transition-state theory on ωB97M-V//r2SCAN+rVV10 predicts that HfCl4 adsorbed on a full inhibitor layer of (dimethylamino)trimethylsilane (bound by SiMe3(NMe2) + H* → SiC3H9* + C2H7N; 3.4 per nm²) on a-InGaZnO4 with a surface OH coverage of 6.9 per nm² (A = 1.16 nm², P = 10 Pa) (remark: not checked against measurements; one patch of a glass that a learned potential made; the slab has a lower form; with estimated vibrations) has a common logarithm of the fraction of sites occupied by the intact molecule at equilibrium at 250 °C, disregarding reactions of -9.3.